Calculated properties

According to HSE06 on r2SCAN geometries, an O atom (bonded to 1 In, 1 Ga and 2 Zn; 3.91 Å from the defect) at interstitial H (charge -1; as H on metal; nearest metals Ga at 1.7 Å, Zn at 1.9 Å, Ga at 2.4 Å, Ga at 2.6 Å and Ga at 3.2 Å) in a-InGaZnO₄ cooled at a rate of 3 × 10¹² K/s (remark: such values missed their lab check; a learned potential made the glass; usually not the lowest form at this charge) has a quadrupole coupling C_Q of ¹⁷O of -2.96 MHz.

According to harmonic transition-state theory on optB88-vdW//rev-vdW-DF2, Cp(ads) + O(ads) → cyclo[CCHCHCHCH](ads) + OH(ads) on the Ir(111) surface (remark: the same calculation in rev-vdW-DF2 missed its lab check on barriers) has a log10 of the forward rate constant in s⁻¹ (200 °C, per site at unit coverages) of -3.4, a log10 of the forward rate constant in s⁻¹ (300 °C, per site at unit coverages) of -0.5, a log10 of the forward rate constant in s⁻¹ (400 °C, per site at unit coverages) of 1.6 and a log10 of the backward rate constant in s⁻¹ (300 °C, per site at unit coverages) of 7.0.

At the PW6B95-D3(BJ)//ωB97X-D3(BJ) level, the metathesis reaction MoBr₄ + AlH₃ → MoHBr₃ + AlH₂Br in the gas phase (remark: not checked against measurements) shows a reaction enthalpy at 298 K of -37.5 kJ/mol.

According to r²SCAN, O vacancy in the vicinity of the a-InGaZn₄O₇/a-Al₂O₃ interface (6.4 Å from interface 1 in a-InGaZn₄O₇, coordinated by 1 Ga, 1 In and 2 Zn) (remark: one site in one model; not converged with the cell's size; a lower structure may be missing; the same calculation in HSE06 missed its lab check) has an effective correlation energy U (charge +1) of -0.54 eV.

At the DD-r2SCAN level, the point defect Rh_Al in corundum (Al₂O₃) (minimum-energy configuration at every charge state) (remark: not checked against measurements) shows a relaxation volume (charge 0) of 5.4 Å³, a slope of the formation energy with tensile biaxial strain in the (001) plane (charge 0) of -150 meV/% and a slope of the formation energy with tensile strain under uniaxial stress along [100] (charge 0) of -53 meV/%.

According to DD-r2SCAN, the (Zn_Si–Oᵢ) defect complex in Si (minimum-energy configuration at every charge state) has a lowest principal value of the elastic dipole (positive if it expands the crystal) (charge 0) of -11.1 eV, a middle principal value of the elastic dipole (positive if it expands the crystal) (charge 0) of 10.7 eV and a highest principal value of the elastic dipole (positive if it expands the crystal) (charge 0) of 12.0 eV.

At the HISS level, N on O's site in amorphous In-Ga-Zn oxide (In:Ga:Zn = 3:1:1) (at an O site originally bonded to In at 2.10 Å, In at 2.18 Å, In at 2.23 Å, In at 2.40 Å) (remark: a learned potential made the glass; not checked against measurements, and a related check on crystals missed; a single hole may be bound too weakly; one site in one model) shows an effective correlation energy U of 0.38 eV.

According to transition-state theory on rev-vdW-DF2//r2SCAN+rVV10, the reaction [C4H10O3P]H* + Ru(EtCp)2 → [C4H10O3P]Ru(EtCp)* + EtCpH (Ru(EtCp)2 = bis(ethylcyclopentadienyl)ruthenium) at a full inhibitor layer of butylphosphonic acid (bound by BuPO3H2 → PC4H10O3* + ½ H2; 5.4 per nm²) on clean tungsten (110) surface (1.48 nm² surface unit cell, gas-phase pressure of 10 Pa) (remark: not checked against measurements; from a constrained structure, not a true saddle; with estimated vibrations) has a log10 of the rate constant of the reaction from the adsorbed state in s⁻¹ (250 °C) of -54.5.